DFT results

| crystal | symmetry | theory | mass density [g cm⁻³] | mean nearest-neighbour distance [Å] | unit-cell edge length a [Å] | c lattice constant [Å] | mean distance between the In site and its first-shell neighbors [Å] | observed |
|---|---|---|---|---|---|---|---|---|
| In2O3 | R3m | r²SCAN | 6.868 | 2.124 | 3.507 | 18.91 | 2.176 | In2O3 (phase not stated): density 7.179 g/cm³ (cubic) |